First-principles data

We ran PBE+D3(BJ) on a neutral Se-on-S antisite defect in Cd₃SSe₂ (P3̄m1, trigonal) (vs. pure elements, 24 atoms/cell) (remark: doubtful: it includes the strain energy of another functional's geometry) and found that its defect formation energy is 0.37 eV.
When Zr₂NbCN₂ (Imm2, orthorhombic) is calculated with r²SCAN, the energy of formation is -1.50 eV per atom.